optB88-vdW run on Hf2IrSi2 (No. 12), Bi substituting for Si (Bi_Si), on 1 of 12 sublattice sites (remark: doubtful: it includes the strain energy of another functional's geometry) finished: substitutional energy = 4.18 eV